scheelite-type CaZnF4 by r²SCAN -> lowest optical phonon at the zone centre (negative if imaginary) 78.95 cm⁻¹, mean electronic relative permittivity 2.272, long-wavelength refractive index (mean over directions) 1.507, birefringence (extraordinary less ordinary index) -0.009; vs lab value: refractive index = 1.455 (at 589 nm, least principal value)